DFT results

Ag5In3O4 (space group C2/m, no. 12) was studied in DFT-PBEsol, where its mean distance from the Ag site to its 2 nearest neighbours equals 2.088 Å. Within DFT-PBEsol, AgInO (space group C2/c, no. 15) is found to have a mean distance from the Ag site to its 2 nearest neighbours of 2.122 Å.